First-principles data

Calculations on *CH3C(C)CHC(CH3)CHO + *O → *CH3C(C)CHC(CH3)CO + *OH on Ru(0001) with RPBE//rev-vdW-DF2 (remark: not checked against measurements) yield an energy of reaction with all species adsorbed separately of -0.03 eV.

With RPBE//rev-vdW-DF2, we obtain for the reaction HCOOH* → HCO* + OH* on Mo(110) precovered with 7.1 F per nm² (1.12 nm² cell) (remark: not checked against measurements; the layer rearranges into a higher form than its reference, and a lower one may exist) an energy of reaction with all species adsorbed separately of -1.10 eV.